First-principles data

When a Ga atom (bonded to 4 O; to 5 O without the defect; 2.45 Å from the defect) at an O vacancy holding one H (charge +1; as H on metal; the missing O was bonded to 2 Ga and 1 Zn; nearest metals Zn at 2.2 Å, Ga at 2.2 Å, Ga at 2.4 Å, Zn at 2.8 Å and Ga at 3.2 Å) in a-InGaZnO4 is calculated with r²SCAN (remark: such values missed their lab check; a learned potential made the glass), the quadrupole coupling C_Q of ⁷¹Ga is 9.0 MHz and the field-gradient asymmetry η is 0.28.